DFT results

## decomposition of chemisorbed or physisorbed Al(CH3)BrCl to surface-bound Al(CH3)Cl and Br on Al/Sc-terminated Al3Sc(111)
optB88-vdW//rev-vdW-DF2 results
remark: the same calculation in rev-vdW-DF2 missed its lab check
activation energy (E_a) relative to the adsorbed reactant state: 0.07 eV
transition-state energy referenced to the vapor-phase reactant: -1.82 eV

## Si-H cleavage by OH⁻(aq) in SiH3-H, 3 further explicit waters, etchant at 1 mol/L, associative path
ωB97M-V/SMD//B3LYP-D4 results
remark: this method missed its lab check
Gibbs free energy barrier at 25 °C (largest rise from the reactants or any preceding minimum): 65.7 kJ/mol
log10(k_Eyring/s⁻¹) per bond at 25 °C with 1 mol/L etchant: 1.3
dilute-limit log k at 25 °C (k = second-order Eyring rate constant per bond in M⁻¹ s⁻¹): 1.3

## amorphous InGaZnO4 (cooled at 270 K/ps), In atom (bonded to 6 O; 3.83 Å from the defect) at an O vacancy (charge 0; the missing O was bonded to 1 In and 2 Ga; nearest metals Ga at 1.7 Å, In at 2.0 Å, Ga at 2.1 Å, Ga at 3.0 Å and Zn at 3.3 Å)
r²SCAN results
remark: such values missed their lab check, which had only other elements; a learned potential made the glass
indium-115 quadrupolar coupling C_Q: -229 MHz
η (EFG): 0.44

## V_O with added N near the a-HfO2/a-InGaZn4O7 interface, 2.7 Å into the amorphous InGaZn4O7 from interface 1
HISS results
remark: one site in one model; a metastable level in HSE06; the glass itself may hold the carrier; includes a wider rearrangement of the stack; the same calculation in HSE06 missed its lab check
E(+2/+1) − E_V, with E_V of amorphous InGaZn4O7: 2.83 eV

## S substituting for Ru at the coincidence interface of RuAl(110) with Ti-terminated TiN(111), one solute atom per 1.64 nm², matched at 13:21 surface cells, rotated by 11.3°, TiN strained by 1.7% and -1.2%
RPBE results
remark: the same calculation in r2SCAN missed its lab check; an idealized interface, with no sites tried inside the TiN; the conductor would break within itself first
ΔW_sep per solute atom (Rice-Wang), solute on the RuAl fracture surface, negative for embrittlement: -1.37 eV

## gas-phase metathesis [Ni(acac)2] + AlH3 → [NiH(acac)] + AlH2(acac), acac: acetylacetonate
transition-state theory with Eckart tunneling on PBE0-D3(BJ)//ωB97X-D3(BJ) results
remark: not checked against measurements; in ωB97M-V at 300 °C it's limited by collisions, so only an upper bound; a ground state's spin is unsure; overstated, as the saddle lies below the reactants
common logarithm of the high-pressure limiting rate coefficient in cm³ molecule⁻¹ s⁻¹ at 100 °C: -9.4
common logarithm of the high-pressure limiting rate coefficient in cm³ molecule⁻¹ s⁻¹ at 200 °C: -9.3
common logarithm of the high-pressure limiting rate coefficient in cm³ molecule⁻¹ s⁻¹ at 300 °C: -9.3
common logarithm of the high-pressure limiting rate coefficient in cm³ molecule⁻¹ s⁻¹ at 400 °C: -9.2

## amorphous TiO2 surface bearing 4.1 OH groups per nm², reaction [C5H7O2]* + HfCl4 → Cl* + [C5H7O2]HfCl3* at a full inhibitor layer of acetylacetone (enol) (bound by Hacac + OH* → C5H7O2* + H2O; 2.0 per nm²), less one molecule per cell,, 1.46 nm² cell, gas at 10 Pa
transition-state theory on ωB97M-V//r2SCAN+rVV10 results
remark: not checked against measurements; from a constrained structure, not a true saddle; one patch of a glass that a learned potential made; with estimated vibrations
log10 of the forward rate constant from the adsorbed state (s⁻¹) at 250 °C: 6.7

## Si-H scission by F⁻ (aq., SiH(SiH3)2-H cluster for Si), 3 further explicit waters, etchant at 1 mol/L, associative path
ωB97M-V/C-PCM//B3LYP-D4 results
remark: this method missed its lab check
Gibbs energy change ΔG for forming the prereaction complex from the separated reactants at 25 °C: 41.8 kJ/mol
relative Gibbs energy of TS1 (Si-F formation, 25 °C, separated reactants taken as zero): 62.9 kJ/mol
ΔG of the adduct intermediate with respect to the separate reactants at 25 °C: 51.1 kJ/mol
free energy of the second transition state (Si–H bond breaking and hydrogen transfer) with respect to the isolated reactants at 25 °C: 114.9 kJ/mol
G(product complex) − G(separated reactants) at 25 °C: -16.6 kJ/mol

## solid Ga2(C7H13N2)2(Me)4 (C7H13N2 has SMILES CC(C)[N-]C1=NCCC1), molecular crystal, space group P21/c, 2 formula units per primitive cell, hypothetical packing copied from the Al analogue
r2SCAN-D4//rev-vdW-DF2 results
remark: the same calculation in rev-vdW-DF2 missed its lab check on differences between like compounds; melting and decomposition are ignored; this method overstates metal-organics' vapor pressures, on average over tenfold
log₁₀(P_sat/Pa) at 25 °C: -0.7
log₁₀(P_sat/Pa) at 75 °C: 2.1
log₁₀(P_sat/Pa) at 125 °C: 4.1
T_sub(P_vap = 1 Torr): 349 K

## Si, defect pair of a silicon vacancy and substitutional tin, charge -1, spin 1/2, about C2h symmetry, nucleus: Si with 4 Si at 2.36 to 2.38 Å, 6.69 Å from the atom with the most spin, mean of 2 alike
HSE results
remark: sensitive to the k-mesh; the isotropic part lacks core polarization
smallest-magnitude principal value of the ²⁹Si hyperfine tensor: 4.10 MHz
²⁹Si A-tensor principal component of second-largest magnitude: 4.26 MHz
largest-magnitude principal value of the ²⁹Si hyperfine tensor: 5.91 MHz

## gaseous SiMe2(NH2)2, name: diaminodimethylsilane
ωB97X-D3(BJ) results
Si(center)–C(ligand) distance: 1.872 angstrom
Si(center)–N(ligand) distance: 1.724 angstrom
angle between two Si–C bonds: 109 degrees
θ_min(C–Si–N): 106 degrees
largest C–Si–N bond angle: 116 degrees
angle between two Si–N bonds: 106 degrees

## gaseous MoOCl2I
ωB97X-D3(BJ) results
total dipole moment: 0.31 D

## wurtzite Ga0.75Sc0.25N with B on 8.33% of the cation sites, stress-free, one quasi-random Ga32Sc12B4N48 cell
r2SCAN+rVV10 results
volume per cation: 23.41 Å^3
c/a ratio: 1.579
mean wurtzite internal parameter u: 0.3788

## dissociative electron attachment to gas-phase GeF4(OH2) producing GeF4⁻ and H2O
r2SCAN-D4//ωB97X-D3(BJ) results
remark: not checked against measurements
thermochemical onset at 0 K: -1.21 eV

## gas-phase reaction MoCl5 + SiH(OSiH3)3 → Mo(Si(OSiH3)3)Cl4 + HCl, second reactant: a molecular model of a hydride; surface modeled: silica
ωB97X-D3(BJ) results
remark: the new group bends back onto the metal, which a surface may not allow
Mo-Si distance (new bond, first product): 2.48 angstrom
Mayer bond order between the newly bonded Mo and Si atoms in the first product: 0.85
partial atomic charge (Hirshfeld) on Mo in product 1: 0.53 e

## gaseous FeCl2, name: iron dichloride
CCSD(T)//ωB97X-D3(BJ) results
remark: not checked against measurements
IE_v: 10.26 eV
adiabatic ionization energy: 10.10 eV
EA_vert: 1.95 eV
electron affinity (adiabatic): 1.96 eV
VDE (anion): 2.02 eV

## clean (010)-oriented NiSi surface (Pnma convention, b shorter than a and c), S atom (in F3S; bonded to 3 F, and to Ni of the surface) of reacted SF6 (split into F3S (on Ni) and 3 × F (on Si)), coverage 0.89 per nm²
RPBE ΔSCF on r2SCAN+rVV10 geometries results
remark: its lab check passed, but had no case like this; the thin slab distorts; the surface is metastable, as it has a lower form; other products may be lower
S 2p3/2 core-electron binding energy (CEBE) from E_F on a scale anchored to one measured line: 167.33 eV

## hydroxylated monoclinic ZrO2(-111) with 4.5 bridging OH/nm², reaction O-H* + Hf(NMe2)4 → O-Hf(NMe2)3* + HNMe2 (first ligand exchange), 1.33 nm² cell
transition-state theory on rev-vdW-DF2//r2SCAN+rVV10 results
remark: r2SCAN+rVV10 missed its lab check on barriers
log10 of the rate constant in s⁻¹ from the adsorbed state at 100 °C: 11.0
log10 of the rate constant in s⁻¹ from the adsorbed state at 200 °C: 11.4
log10 of the rate constant in s⁻¹ from the adsorbed state at 300 °C: 11.7
log10 of the rate constant in s⁻¹ from the adsorbed state at 400 °C: 11.9

## amorphous SiO2 surface bearing 4.1 OH groups per nm², reaction O-H* + Ru(tmm)(CO)3 → O-Ru(CO)3(tmm·H)* (Ru(tmm)(CO)3 = tricarbonyl(trimethylenemethane)ruthenium) at a full inhibitor layer of CF3COOH (bound by CF3COOH + OH* → C2O2F3* + H2O; 3.4 per nm²), 1.45 nm² cell
rev-vdW-DF2//r2SCAN+rVV10 results
remark: not checked against measurements; one patch of a glass that a learned potential made; the slab has a lower form
ΔE_r for forming the adsorbed products from the non-interacting reactants: 1.16 eV

## threefold-coordinated Si with back bonds to one Ge, one O and one Si near the interface of HfO2/SiO2 on Si-strained Si0.75Ge0.25(001), 0.6 Å into the Si0.75Ge0.25 from interface 1, the upper (001) face of Si0.75Ge0.25 against SiO2, total charge 0, reaction: Si-H → bare Si + H on a nearby anion
HISS + transition-state theory with a kT/h prefactor results
remark: one path at one site in one model; the same calculation in HSE06 missed its lab check
log10 of the forward rate constant (s⁻¹) from the ZPE-corrected barrier at 125 °C: -32.9
log10 of the forward rate constant (s⁻¹) from the ZPE-corrected barrier at 400 °C: -13.9

## gas-phase reaction GeMe3(NEt2) → GeMe2(NEt2) + Me
PBE0-D3(BJ) results
Ge-C bond distance to the departing ligand in the reactant complex: 1.957 angstrom
cumulative Wiberg-Mayer bond order of the leaving ligand to the remaining fragment: 0.87
relaxed stretching force constant of the bond being broken: 246 N/m
q_Bader(LG), reactant (LG = leaving group): -0.41 e
electronic bond dissociation energy without fragment relaxation: 361 kJ/mol

## the gas-phase reaction SiCl3(iPr-amd) → SiCl3 + iPr-amd, iPr-amd: N,N'-diisopropylacetamidinato
ωB97M(2)//PBE0-D3(BJ) results
remark: not checked against measurements
enthalpy of bond dissociation at 298 K: 425.8 kJ/mol

## zinc-blende AlAs [F-43m], interstitial O, with the pure elements as reservoirs
r2SCAN with HSE06 band edges results
remark: a lower state may be missing; not checked against measurements
ΔH_f (E_F = E_VBM + E_g/2): -1.58 eV
equilibrium charge state for a mid-gap Fermi level: 0.00 e

## amorphous oxide with a metal composition of In:Ga:Zn = 5:1:6, O atom (bonded to 3 In; to 2 In and 1 Zn without the defect; 2.71 Å from the defect) at interstitial H (charge -1; as H on metal; nearest metals Zn at 1.6 Å, In at 2.0 Å, Zn at 3.0 Å, Ga at 3.1 Å and Zn at 3.2 Å)
HSE06 on r2SCAN geometries results
remark: such values missed their lab check; a learned potential made the glass; usually not the lowest form at this charge
electric quadrupole coupling constant C_Q of the O-17 nucleus: 2.99 MHz